r²SCAN with HSE06 band edges run on rhombohedral AlLaO₃, C replacing La (remark: this method missed its lab check on levels) finished: zero phonon line (hole capture at charge -1) = 2.82 eV
r2SCAN meta-GGA run on amorphous In-Zn mixed oxide with a molar In-to-Zn ratio of 5:1, In atom (bonded to 5 O; 3.98 Å from the defect) at an O vacancy holding one H (charge +1; as H on metal; the missing O was bonded to 3 In; nearest metals In at 1.9 Å, In at 2.0 Å, In at 2.1 Å, In at 3.6 Å and In at 3.7 Å) (remark: not checked against measurements; a learned potential made the glass; without the cell's charged background, about 0.2 eV higher per unit of positive charge; with the core hole its sign may differ) finished: initial-state In 1s binding-energy shift (relative to its element's mean in the defect-free film) = 0.07 eV, initial-state In 1s binding-energy shift (relative to the same atom without the defect) = 0.00 eV
ωB97M-V/SMD//B3LYP-D4 run on TS2 of the aqueous ScF₂(H₂O)-NHSc(OH)₂(H₂O) + HF + H₃O⁺ reaction (Sc–N cleavage, cluster model of ScN), 3 further explicit waters, etchant at 1 mol/L, its parts already together, a path on which the metal first binds the new group; at this point: Sc-N breaks and H transfer finished: Sc-N Wiberg bond order (bond to the leaving group) = 0.11, intrinsic atomic orbital charge on the central Sc = 1.48 e, intrinsic atomic orbital charge on the leaving N = -1.00 e
HSE06 on r²SCAN geometries run on amorphous In-Ga-Zn-O (In:Ga:Zn = 2:1:3), H atom (neighbours In at 1.84 Å (which has 4 O), Ga at 1.89 Å (5 O); nearest O at 2.50 and 2.64 Å) at interstitial H (charge -1; as H on metal; nearest metals In at 1.8 Å, Ga at 1.9 Å, Zn at 2.5 Å, Zn at 3.2 Å and In at 3.3 Å) (remark: such values missed their lab check, which had only other elements; a learned potential made the glass; usually not the lowest form at this charge; includes a lasting rearrangement of the glass) finished: quadrupole coupling C_Q of ²H = 0.057 MHz, field-gradient asymmetry η = 0.24
harmonic transition-state theory on RPBE//rev-vdW-DF2 run on CHCHC(C)CHCH* dissociation into CHCHCCHCH* and C* on Si-terminated HfSi(210), cell axes b < c < a (remark: the surface itself rearranges) finished: log10 of the forward rate constant in s⁻¹ (200 °C) = 3.6, log10 of the forward rate constant in s⁻¹ (300 °C) = 5.3, log10 of the forward rate constant in s⁻¹ (400 °C) = 6.5, log10 of the backward rate constant in s⁻¹ (300 °C, per site at unit coverages) = 7.7
PBEsol ΔSCF on r²SCAN+rVV10 geometries run on amorphous Si3N4 with 4.3 NH2 and 4.3 NH per nm², O atom (in a molecule with no bond to the surface; bonded to H and C; accepting an H bond from N, donating an H bond to N) of intact adsorbed acetic acid, coverage 0.86 per nm² (remark: not checked against measurements; one small patch, and a learned potential made the glass; the surface is metastable, as it has a lower form) finished: core-level O 1s binding-energy shift (relative to O bonded to H and C in gaseous AcOH) = -3.25 eV
rev-vdW-DF2 run on clean rhodium (111) surface, ordered monolayer of C6H6O (R-OH → RO* + ½ H2, R = phenyl), Γ = 4.02 molecules nm⁻², 2/cell (remark: this kind of calculation missed its lab check; a ring has leant over, and binds through its carbons) finished: monolayer thickness (from the uncoated surface's top atom to the molecules', not counting H) = 3.9 Å
DD-PBE0 on r²SCAN+rVV10 geometries run on perovskite SrTiO3 with 2 Ca for Sr and 2 Hf for Ti in 8 formula units, one quasi-random cell, stress-free, space group P1 (remark: not checked against measurements) finished: calculated band gap = 4.09 eV
r²SCAN+rVV10 run on bare bixbyite In2O3(111), etch step F2(g) → F (on 1 In and 1 O) + F (on 2 In), with the surface's In-O parted (F2 breaking its F-F bond), 1.78 nm² cell finished: zero-point correction to the adsorption energy before reaction = 0.02 eV, zero-point correction to the reaction energy (from the separated reactants to the product) = 0.03 eV
HSE06 on r²SCAN geometries run on AlAs (F-43m) with Zn on 6.25% of the Al sites (1.4×10²¹ cm⁻³), periodic array of neutral dopants, at the undoped r2SCAN lattice, no spin-orbit coupling (remark: this method missed its lab check) finished: calculated change in the band gap (undoped host with as many holes in jellium) = 0.020 eV, optical effective mass (undoped host with as many holes in jellium) = 0.554 m_e, unscreened plasma energy (undoped host with as many holes in jellium) = 1.84 eV
HSE06 ΔSCF on r²SCAN geometries run on cubic Y2O3 [Ia-3], Al on Y's site next to Zr on Y's site, charge +1, on the Y site with 6 O at 2.28 Å and the Y site with 6 O at 2.25 to 2.33 Å, atom: O with 1 Zr at 2.05 Å and 2 Y at 2.22 to 2.26 Å, 2.1 Å from the defect (remark: such values missed their lab check) finished: core-level O 1s binding-energy shift (relative to the perfect crystal) = 0.06 eV
DD-r²SCAN run on 4H-CSi, Al-vacancy pair (Al_Si–V_C), hexagonal C site plus cubic (k) Si site, M(q = 0) = 1 μ_B, M(q = -1) = 0 μ_B (remark: the spin is unsure; a lower electronic state was found; such values missed their lab check) finished: vertical emission energy if radiative (electron capture at charge 0) = 0.36 eV, vertical photoionization energy (electron release from charge -1) = 1.45 eV, vertical emission energy if radiative (hole capture at charge -1) = 2.05 eV, vertical photoionization energy (hole release from charge 0) = 3.14 eV
PBEsol on r²SCAN geometries run on hydroxylated monoclinic HfO2(001), with 7.6 bridging OH per nm², then modified (added HCl: 5.7 per nm²), recoil ejection of Cl from the surface, kick along the outward normal to the Cl atom, which has no covalent bonds to the surface and is outermost, 1.06 nm² cell at 0 K (remark: not checked against measurements; it's an ion on the surface but leaves neutral, so this includes moving an electron) finished: frozen-atom removal energy (to take neutral Cl far away with every atom frozen) = 5.63 eV
TASK run on an O vacancy with added N near the interface of amorphous HfO2 on amorphous SiO2, 5.5 Å into the amorphous HfO2 from interface 1 (remark: one site in one model; the same calculation in HSE06 missed its lab check) finished: transition level above valence band of amorphous HfO2 (0/-1) = 1.64 eV
r²SCAN+rVV10 run on amorphous SiOₓ with x = 1.75 (modelled as Si40O70), reaction Si-Si + HBr → Si-Br + H-Si of one molecule with one Si-Si bond, at one 2.32 Å bond picked for a low transition state, with the attacked Si bonded to 3 O and 1 Si, and the leaving Si to 3 O and 1 Si at angles of 104°, 114° and 115° to the bond (remark: the glass is a bond-switching model) finished: calculated gap of the cell at Γ (before the molecule comes) = 4.81 eV, calculated gap of the cell at Γ (with the molecule beside it, before it reacts) = 4.79 eV, calculated gap of the cell at Γ (at the transition state) = 4.57 eV, calculated gap of the cell at Γ (in the product) = 4.54 eV
transition-state theory on r²SCAN+rVV10 run on single zinc adatom at an A-type step, with its square microfacet, on Ir(111) (remark: this method missed its lab check on barriers) finished: rate per path of hopping on the terrace (25 °C) = 1e+10 s⁻¹, rate per path of hopping on the terrace (100 °C) = 3e+10 s⁻¹, rate per path of hopping on the terrace (250 °C) = 1e+11 s⁻¹
HSE06 on r²SCAN geometries run on amorphous In-Ga-Zn oxide (In:Ga:Zn = 2:1:1), Zn atom (bonded to 4 O; 3.92 Å from the defect) at interstitial H (charge -1; as H on metal; nearest metals In at 1.8 Å, Ga at 1.9 Å, Ga at 2.7 Å, Ga at 3.2 Å and In at 3.2 Å) (remark: such values missed their lab check; a learned potential made the glass; the structure isn't a minimum in HSE06; usually not the lowest form at this charge; includes a lasting rearrangement of the glass) finished: quadrupole coupling C_Q of ⁶⁷Zn = -23.1 MHz
ωB97X-D3(BJ) run on gaseous ScCp2Br⁺, doublet, cation of: bromobis(cyclopentadienyl)scandium finished: shortest Sc-C distance (center to ligand) = 2.387 Å, longest Sc-C distance (center to ligand) = 2.530 Å, Sc-Br distance = 2.438 Å, smallest Br-Sc-Cp angle = 103 degrees, largest Br-Sc-Cp angle = 124 degrees, Cp-Sc-Cp angle = 132 degrees
RPBE run on Ru on the Si site at the (101) twin boundary in MnP-type NiSi, one solute per 1.01 nm² of boundary area (remark: not checked against measurements; may depend strongly on the coverage; the solute relaxes over 1 Å off that site) finished: segregation energy from a substitutional site in bulk NiSi (negative if bound) (most stable site) = -1.18 eV
DFT-LDA run on beryllium-doped wurtzite ZnO (25% of cation sites), (0001) film, in-plane biaxial strain +2%, a single quasi-random Zn₃₆Be₁₂O₄₈ configuration, best (lowest) unconstrained path found for reversing P in 48 f.u. (remark: not checked against measurements) finished: switching barrier = 49.7 meV per formula unit
DFT (PBEsol) run on amorphous InGaZnO₄ with a surface OH density of 6.9 nm⁻², band of the antisymmetric deformation of CH3 bonded to Sn (4 modes per cell) at the reacting site after the step O-SnMe3* + H2O → O-SnMe2(OH)* + CH4 (earlier: SnMe4 binds at O-H and loses Me as CH4), 1.2 nm² supercell (remark: such values missed their lab check in r2SCAN+rVV10; one small patch, and a learned potential made the glass; another conformer than in r2SCAN+rVV10; the product may have lower forms) finished: harmonic wavenumber (intensity-weighted mean) = 1381 cm-1
HSE06 hybrid DFT run on Al₂SiO₅/GaN(0001) interface with a nearby oxygen vacancy, 2.6 Å deep in a-Al₂SiO₅ on Ga-face GaN (0001), interface 1, 2 Si neighbours, Fermi level at the GaN valence-band maximum, chemical potential from the O₂ molecule (remark: one site in one model; not converged with the cell's size; not checked against measurements) finished: formation energy (charge +1) = 3.34 eV
HSE06-D3(BJ)//r²SCAN+rVV10 run on MgF₂(110) facet, ligand transfer F* + AlCl2(CH3) → Cl* + AlFCl(CH3), which hands Cl to a top Mg atom (originally bonded to 5 F), surface unit cell of 1.58 nm² (remark: not checked against measurements; the ligand ends on another atom) finished: reaction energy (from the separated reactants to the separated products) = 0.06 eV
r²SCAN on HSE06 geometries run on cassiterite (O₂Sn), Ag replacing Sn, charge -1, spin 1, about D2h symmetry, nucleus: O with 2 Sn at 2.02 Å and 1 Ag at 2.14 Å, 2.14 Å from the atom with the most spin, mean of 4 alike finished: quadrupole coupling eQVzz/h of ¹⁷O = 7.21 MHz, net spin on the atom (in its Voronoi cell) = 0.178 electrons